According to PBE, ditantalum silicide (space group I4/mcm, tetragonal) (biaxial ε∥ = +2%, (100) plane) has an atomic volume of 16.5 A^3/atom.
At the PBEsol level, Ca1 O4 Zn3 (space group P3m1, trigonal) shows an atomic volume of 13.1 A^3/atom.
At the PBE level, Al1 N7 Y6 (space group C2/m, monoclinic) shows an atomic volume of 14.0 A^3/atom.
At the PET-OMat-S (machine-learned potential) level, AgCdSb (space group F-43m) shows an atomic volume of 24.8 A^3/atom.